Compound, Space group, System, Theory, Remark, Result, lab value
Co2Cu, "P-3m1, No. 164", (0001)-plane biaxial strain: -2%, PBEsol, -, D(E) averaged from about 0.2 eV below to about 0.2 eV above E_F 0.772 states/eV per atom; mean Fermi velocity ⟨v_F⟩ 3.639 10⁵ m/s; spin polarization near the Fermi level -55.92 %; largest atomic spin magnetic moment 1.535 Bohr magnetons; mean in-plane stress σ_∥ (positive = tensile) -10.41 GPa, -
Ge3C, "P2/m, No. 10", -, PBE, -, D(E) averaged from about 0.2 eV below to about 0.2 eV above E_F 0.162 states/eV per atom, -
NaPbSi, "P63/mmc, No. 194", -, LDA, doubtful, D(E) averaged from about 0.2 eV below to about 0.2 eV above E_F 0.455 states/eV per atom, -
quaternary Heusler RuFeCoSi, -, -, WC, -, D(E) averaged from about 0.2 eV below to about 0.2 eV above E_F 0.541 states/eV per atom; mean Fermi velocity ⟨v_F⟩ 3.009 10⁵ m/s; spin polarization near the Fermi level -40.39 %; largest atomic spin magnetic moment 2.741 Bohr magnetons, -
NbGe, Fm-3m, -, PBEsol, -, D(E) averaged from about 0.2 eV below to about 0.2 eV above E_F 0.731 states/eV per atom; mean Fermi velocity ⟨v_F⟩ 4.876 10⁵ m/s; G_Hill 57.36 GPa; isotropic Young's modulus in the Voigt–Reuss–Hill (VRH) scheme 153.3 GPa; C11 375.4 GPa; C12 46.39 GPa, -
TlAlAs2, "P4/mmm, No. 123", at 3 gigapascals, PBE, doubtful, D(E) averaged from about 0.2 eV below to about 0.2 eV above E_F 0.362 states/eV per atom, -
Ba2RuNbO6, "P4/mmm, No. 123", -, r2SCAN, -, D(E) averaged from about 0.2 eV below to about 0.2 eV above E_F 0.203 states/eV per atom; largest atomic spin magnetic moment 0.924 Bohr magnetons, -
theta-CuGa2, -, -, PBE, -, D(E) averaged from about 0.2 eV below to about 0.2 eV above E_F 0.272 states/eV per atom; mean Fermi velocity ⟨v_F⟩ 11.03 10⁵ m/s, -
Ge2Au2Te5, "P-3m1, No. 164", uniaxial [1-100] strain of -0.8%, rev-vdW-DF2, doubtful, D(E) averaged from about 0.2 eV below to about 0.2 eV above E_F 0.407 states/eV per atom, -
RuCuAl2, P4/mmm, -, PBEsol, -, D(E) averaged from about 0.2 eV below to about 0.2 eV above E_F 0.298 states/eV per atom; mean Fermi velocity ⟨v_F⟩ 6.697 10⁵ m/s; G_Hill 90.87 GPa; isotropic Young's modulus in the Voigt–Reuss–Hill (VRH) scheme 231.6 GPa; C11 267.5 GPa; C12 126.1 GPa, -
ordered CoPtGe0.5Si1.5, "Pm, No. 6", -, RPBE, -, D(E) averaged from about 0.2 eV below to about 0.2 eV above E_F 0.288 states/eV per atom, -
anti-NiAs-type NbN, -, -, PBEsol, -, D(E) averaged from about 0.2 eV below to about 0.2 eV above E_F 0.306 states/eV per atom, -
L10 PtMn, -, -, PBEsol, not the ground state, D(E) averaged from about 0.2 eV below to about 0.2 eV above E_F 0.618 states/eV per atom; mean Fermi velocity ⟨v_F⟩ 4.816 10⁵ m/s; spin polarization near the Fermi level -5.99 %; largest atomic spin magnetic moment 3.625 Bohr magnetons, "ordered moment = 4.3 μB (tetragonal, for Mn, 290 K)"
SnWSe4, P2/m, -, LDA, -, D(E) averaged from about 0.2 eV below to about 0.2 eV above E_F 0.380 states/eV per atom, -
TiTaGe2, "Pmm2, No. 25", (001)-plane biaxial strain: +3.6%, r2SCAN, -, D(E) averaged from about 0.2 eV below to about 0.2 eV above E_F 0.465 states/eV per atom; mean Fermi velocity ⟨v_F⟩ 6.123 10⁵ m/s, -
V6GaPb, Pm-3, -, SCAN, -, D(E) averaged from about 0.2 eV below to about 0.2 eV above E_F 1.365 states/eV per atom; spin polarization near the Fermi level -43.53 %; largest atomic spin magnetic moment 0.308 Bohr magnetons, -
PdCoPt3Ni3, "P-4m2, No. 115", -, LDA, -, D(E) averaged from about 0.2 eV below to about 0.2 eV above E_F 1.358 states/eV per atom; spin polarization near the Fermi level -36.74 %; largest atomic spin magnetic moment 1.764 Bohr magnetons, -
Sn2GePb, "Pmm2, No. 25", applied [010]–[001] shear of +2.4%, PBE, -, D(E) averaged from about 0.2 eV below to about 0.2 eV above E_F 0.132 states/eV per atom, -
ordered Hf0.5Ti0.5Si0.5Ge0.5, "Pmm2, No. 25", at 6 gigapascals, PBE, -, D(E) averaged from about 0.2 eV below to about 0.2 eV above E_F 0.517 states/eV per atom, -
ordered EuGa0.5Al1.5, "R-3m, No. 166", -, PBEsol, doubtful, D(E) averaged from about 0.2 eV below to about 0.2 eV above E_F 1.191 states/eV per atom; spin polarization near the Fermi level 64.34 %, -
WVS2Te2, "P-6m2, No. 187", -, PBE, -, D(E) averaged from about 0.2 eV below to about 0.2 eV above E_F 0.347 states/eV per atom; spin polarization near the Fermi level -35.66 %; largest atomic spin magnetic moment 0.877 Bohr magnetons, -
PbTi3Ge4, "Amm2, No. 38", at the lattice parameters of PbSi3Ge4, AM05, -, D(E) averaged from about 0.2 eV below to about 0.2 eV above E_F 0.899 states/eV per atom; spin polarization near the Fermi level 22.94 %; largest atomic spin magnetic moment 0.426 Bohr magnetons, -
Y2Ni3PCl, R3m, +1% uniaxial strain along [0001], LDA, -, D(E) averaged from about 0.2 eV below to about 0.2 eV above E_F 0.509 states/eV per atom, -
delta′-Ti2N, I41/amd, -2.4% biaxial strain in the (001) plane, WC, -, D(E) averaged from about 0.2 eV below to about 0.2 eV above E_F 0.378 states/eV per atom, -